First-principles data

| Compound | Space group | System | Functional | Remark | Cleavage energy [J m-2] |
|---|---|---|---|---|---|
| TaNbCSe2 | P3m1, #156 | 2D sheet, 3 layers | r2SCAN+D3(BJ) | doubtful | 0.57 |
| TiCl2 | R3m, #160 | 2D sheet, 4 layers | r2SCAN+D3(BJ) | - | 0.34 |
| Bi2STeI2 | Pm | sheet, 1 layer | rVV10 | - | 0.29 |
| YFeF6 | C2/m, #12 | 2D sheet, 2 layers | rVV10 | - | -0.06 |
| Ge2Te3 | P-31m, #162 | 2D sheet, 1 layer | rVV10 | - | 0.45 |
| PbBi2S4 | R-3m, #166 | 2D sheet, 2 layers | BEEF-vdW | - | 0.19 |
| Ga2SeS | Imm2 | sheet, 2 layers | PET-OMat-S+D3(BJ) (machine-learned potential) | - | 0.28 |
| In3GaTeSe3 | Pm, #6 | 2D sheet, 1 layer | PET-OMat-S+D3(BJ) (machine-learned potential) | - | 0.30 |
| MoSeTe | P6_3mc, #186 | 2D sheet, 1 layer | r2SCAN+D3(BJ) | - | 0.47 |
| Fe2Ga2S5 | P-3m1, #164 | 2D sheet, 2 layers | rVV10 | not the ground state | 0.35 |
| YHBrI | R3m, #160 | 2D sheet, 3 layers | r2SCAN+D3(BJ) | - | 0.24 |
| WMoS3Se | Cm, #8 | 2D sheet, 2 layers | rVV10 | - | 0.48 |
| Nb2WMo2S10 | Cm, #8 | 2D sheet, 2 layers | r2SCAN+D3(BJ)-ATM | - | 0.37 |
| HfTiS4 | C2/m | sheet, 1 layer | r2SCAN+D3(BJ) | - | 0.37 |
| BiTe2 | C2/m | sheet, 1 layer | r2SCAN+rVV10 | - | 0.37 |
| MoReS3Te | Pmn2_1, #31 | 2D sheet, 4 layers | rVV10 | - | 0.54 |